Simulation summary

| crystal | symmetry | case | method | result |
|---|---|---|---|---|
| CaBi2O6 | P-31m, trigonal | - | HSE06 | lattice constant a 5.513 Å; c lattice constant 5.045 Å; density ρ 6.928 g/cm³; average distance from each atom to its closest neighbor 2.134 Å; d_min(Bi–first shell) 2.097 Å; longest Bi–X distance (X = first-shell neighbor) 2.097 Å |
| LaZn2GeC | Cmcm, orthorhombic | - | r2SCAN | lattice constant a 3.950 Å; cell parameter along the b axis 12.16 Å; c lattice constant 7.298 Å; density ρ 6.712 g/cm³; average distance from each atom to its closest neighbor 2.243 Å |
| Sn2Si2CGe3 | Cmm2, orthorhombic | - | r2SCAN | lattice constant a 7.699 Å; cell parameter along the b axis 7.891 Å; c lattice constant 5.603 Å; density ρ 5.108 g/cm³; average distance from each atom to its closest neighbor 2.234 Å |
| Sn3S4Te2 | P3m1, trigonal | (0001) in-plane biaxial strain of +1% | r2SCAN+D3(BJ) | lattice constant a 3.833 Å; c lattice constant 18.55 Å; density ρ 5.201 g/cm³; average distance from each atom to its closest neighbor 2.685 Å; d_min(Te–first shell) 2.882 Å; longest Te–X distance (X = first-shell neighbor) 2.888 Å |